DFT results

Formula & Symmetry & Case & Method & Remark & Result \\
\hline
NbTaTiC$_3$ & P4mm & - & GGA-PBEsol & - & lowest optical phonon frequency at Γ (imaginary shown as negative) 94.06 cm-1; phonon-limited basal-plane resistivity at 300 K 19.59 micro-ohm cm; phonon-limited resistivity along the c axis at 300 K 18.16 micro-ohm cm; electron-phonon mass enhancement parameter λ 0.629; mean free path of electrons at 300 K 5.099 nm \\
Mg2Cd3Se2Te3 & Imm2 & at 4 GPa & GGA-PBEsol & - & lowest optical phonon frequency at Γ (imaginary shown as negative) 21.45 cm-1 \\
AgKH$_3$ & I4/mmm & - & PET-OMat-S (machine-learned potential) & - & lowest optical phonon frequency at Γ (imaginary shown as negative) 67.65 cm-1 \\
B$_5$AlAs$_2$Sb$_4$ & P3m1 & - & r²SCAN & - & lowest optical phonon frequency at Γ (imaginary shown as negative) 40.50 cm-1 \\
ordered Ta$_{0.5}$Nb$_{0.5}$Co$_3$Al$_2$ & I4/mmm & - & HSE & - & lowest optical phonon frequency at Γ (imaginary shown as negative) 96.35 cm-1 \\
Mg2CdO3 & C2/c & - & r²SCAN & - & lowest optical phonon frequency at Γ (imaginary shown as negative) 135.4 cm-1; lattice thermal conductivity (κ$_{xx}$ + κ$_{yy}$ + κ$_{zz}$)/3 at 300 K 5.388 W/(m·K); average lattice thermal conductivity of the isotopically pure crystal at 300 K 5.440 W/(m·K) \\
Ca2FeO3 & Immm & on the lattice of Sr2FeO3 & r²SCAN & doubtful & lowest optical phonon frequency at Γ (imaginary shown as negative) -107.6 cm-1 \\
Al$_3$In$_3$Sb$_2$As$_4$ & P3m1 & at 4 GPa & GGA-PBEsol & - & lowest optical phonon frequency at Γ (imaginary shown as negative) 26.57 cm-1 \\
Tl2SnTe & I-42d & - & DFT-LDA & - & lowest optical phonon frequency at Γ (imaginary shown as negative) 18.90 cm-1 \\
ordered SrMgSi$_{0.5}$Ge$_{0.5}$ & P4mm & -2.25% uniaxial strain along [110], other dimensions held & PET-OMAD-S (machine-learned potential) & - & lowest optical phonon frequency at Γ (imaginary shown as negative) 94.65 cm-1 \\
ordered Si$_{0.5}$Sn$_{0.25}$Ge$_{0.25}$ & Cc & +2% uniaxial strain along [001], other dimensions held & SevenNet-0 (machine-learned potential) & - & lowest optical phonon frequency at Γ (imaginary shown as negative) 74.60 cm-1 \\
ZnTi$_2$N MAX phase & - & - & AM05 & - & lowest optical phonon frequency at Γ (imaginary shown as negative) 81.23 cm-1 \\
PbAuAs & P3m1 & on the lattice of AuSnAs & HSE & - & lowest optical phonon frequency at Γ (imaginary shown as negative) 85.06 cm-1 \\
NbTiSi & I4/mmm & - & r²SCAN & - & lowest optical phonon frequency at Γ (imaginary shown as negative) 133.7 cm-1 \\
TaW$_2$Si$_2$C$_5$ & P3m1 & - & r²SCAN & - & lowest optical phonon frequency at Γ (imaginary shown as negative) 53.97 cm-1 \\
GaMgAsO & Pca2$_1$ & - & MACE-MPA-0 (machine-learned potential) & - & lowest optical phonon frequency at Γ (imaginary shown as negative) 65.16 cm-1 \\
MoCs$_2$Cl$_5$ & P4/mmm & - & HISS & not the ground state & lowest optical phonon frequency at Γ (imaginary shown as negative) 41.24 cm-1 \\
wurtzite beryllium telluride & - & +0.75% biaxial strain in the (11-20) plane & r²SCAN & - & lowest optical phonon frequency at Γ (imaginary shown as negative) 70.09 cm-1; lattice thermal conductivity (κ$_{xx}$ + κ$_{yy}$ + κ$_{zz}$)/3 at 300 K 57.81 W/(m·K); lattice contribution to the thermal conductivity normal to the c axis at 300 K 58.22 W/(m·K); c-axis lattice thermal conductivity at 300 K 57.01 W/(m·K); average lattice thermal conductivity of the isotopically pure crystal at 300 K 111.4 W/(m·K) \\
GaNaAs & C2/m & - & B3LYP & - & lowest optical phonon frequency at Γ (imaginary shown as negative) 83.93 cm-1 \\
HfZrPtSe6 & P3m1 & +3.38% shear strain between [11-20] and [1-100] & r2SCAN+D3(BJ) & - & lowest optical phonon frequency at Γ (imaginary shown as negative) 19.03 cm-1 \\
Sn$_2$YAg & P4/mmm & - & PET-MAD-S 1.6 (machine-learned potential) & - & lowest optical phonon frequency at Γ (imaginary shown as negative) 49.26 cm-1 \\
Ru$_2$SrO$_6$ & P$\bar{3}$1m & +0.8% biaxial strain in the (10-10) plane & r²SCAN & - & lowest optical phonon frequency at Γ (imaginary shown as negative) 105.8 cm-1 \\
Pb$_3$SrO$_4$ & I4mm & - & HSE & - & lowest optical phonon frequency at Γ (imaginary shown as negative) 55.82 cm-1 \\
Rh$_2$BaAs & R$\bar{3}$m & on the lattice of BaRh2Sb & r²SCAN & - & lowest optical phonon frequency at Γ (imaginary shown as negative) 40.54 cm-1 \\
Sn$_4$NiIr & P4/mmm & - & HISS & - & lowest optical phonon frequency at Γ (imaginary shown as negative) 84.86 cm-1 \\
Ca$_6$Te$_2$Se$_3$ & C2/m & - & HSE & - & lowest optical phonon frequency at Γ (imaginary shown as negative) 70.13 cm-1 \\
PtPdSi & F$\bar{4}$3m & - & DFT-LDA & - & lowest optical phonon frequency at Γ (imaginary shown as negative) 187.1 cm-1 \\
GeSi2 & Imma & at 6 GPa & GGA-PBEsol & - & lowest optical phonon frequency at Γ (imaginary shown as negative) 89.71 cm-1; lattice thermal conductivity (κ$_{xx}$ + κ$_{yy}$ + κ$_{zz}$)/3 at 300 K 42.22 W/(m·K); average lattice thermal conductivity of the isotopically pure crystal at 300 K 46.65 W/(m·K) \\
caesium lithium sulphate & F$\bar{4}$3m & - & r2SCAN+D4 & - & lowest optical phonon frequency at Γ (imaginary shown as negative) 63.31 cm-1; mean clamped-ion dielectric constant 2.276; polarization-averaged long-wavelength refractive index 1.509; n$_e$ − n$_o$ 0.000 \\
V4NiPd & Cmmm & -3% biaxial strain in the (001) plane & GGA-PBEsol & - & lowest optical phonon frequency at Γ (imaginary shown as negative) 125.2 cm-1 \\
CuVTi$_2$ & P4$_2$/mmc & on the lattice of Ti2VAu & PET-MAD-S 1.6 (machine-learned potential) & - & lowest optical phonon frequency at Γ (imaginary shown as negative) 113.1 cm-1 \\
ordered In$_{0.5}$Al$_{0.5}$Sb & R3m & +1.6% uniaxial strain along [11-20], other dimensions held & r²SCAN & - & lowest optical phonon frequency at Γ (imaginary shown as negative) 31.44 cm-1 \\